{"formula": "tetragonal B₂₄CMg₂", "sg": "P4̄n2", "case": "valence-band holes", "xc": "HSE06 with spin–orbit coupling", "Seebeck coefficient (1e+18 cm⁻³ doping, 900 K) [μV/K]": 756, "Seebeck coefficient (1e+19 cm⁻³ doping, 900 K) [μV/K]": 557, "Seebeck coefficient (1e+20 cm⁻³ doping, 900 K) [μV/K]": 360, "Seebeck coefficient (1e+21 cm⁻³ doping, 900 K) [μV/K]": 165}